1. α-cristobalite SiO2(101) with 4.9 single silanols per nm², reaction O-BMe2* + O3 → O-BMe(OOOMe)* (oxidant's insertion; following O-H* + BMe3 → O-BMe2* + CH4; the grafted B is bonded to one O of the surface), 1.63 nm² cell: r²SCAN+rVV10 (remark: other bonds change too) B–O distance for the bond formed in the reaction, in the product 1.38 Å, C–O distance for the bond formed in the reaction, in the product 1.43 Å
2. isolated Zn adatom at a close-packed step edge of Cu(100): RPBE (remark: the same calculation in r2SCAN+rVV10 missed its lab check on barriers) activation energy for adatom hopping on the upper terrace 0.264 eV, diffusion barrier for hopping along the lower step edge 0.226 eV, hopping barrier for interlayer transport down the step, measured from the upper-edge site 0.277 eV, excess energy of the hop-down transition state over the terrace-hop transition state 0.079 eV, downhill exchange barrier at the step, from the upper edge 0.533 eV, ES barrier for descent by exchange, E$_{saddle}$(step) − E$_{saddle}$(terrace) 0.335 eV